crystal	symmetry	method	remark	heat of formation [eV/atom]
Nb4CP3	P3m1	PET-MAD-S 1.6 (machine-learned potential)	-	-0.77
tetragonal Zr₂BiNaO₆	P4mm	SevenNet-0 (machine-learned potential)	-	-2.53
Ag2TaNbO6	R-3	vdW-DF-cx	doubtful: it includes the strain energy of another functional's geometry	-1.99
orthorhombic Ti₃NbSi₂Ge₂	Pmmm	PET-OMat-S (machine-learned potential)	-	-0.43
tetragonal Zr₂LaNaO₆	P4/mmm	MACE-MPA-0 (machine-learned potential)	-	-3.25
orthorhombic GaIn₂As₃	Imm2	r2SCAN	doubtful: it includes the strain energy of another functional's geometry	-0.40
hexagonal Pt₆Ge₂Si	P6̄2m	r2SCAN	doubtful: it includes the strain energy of another functional's geometry	-0.46
tetragonal Al₂Sc₃N₅	I4/mmm	r2SCAN	-	-1.74
CuMn2InTe4	I-42m	PBEsol	doubtful: it includes the strain energy of another functional's geometry	-0.02
tetragonal Ni₃PtCo₃Fe	P4̄m2	PBEsol	-	-0.04
cubic In₂Pt	Fm3̄m	PET-MAD-S 1.6 (machine-learned potential)	-	-0.61
CaCu2ZrSn2	R3m	PBE	-	-0.40